With DFT (r2SCAN), we obtain for LaRuSi₃ (I4mm, no. 107) a calculated density of 5.94 g/cm³, a signed distance to the hull of all other phases (positive above) of 4 meV/atom, a cohesion energy of 5.58 eV atom⁻¹ and a density of states at the Fermi level of 0.37 per eV per atom.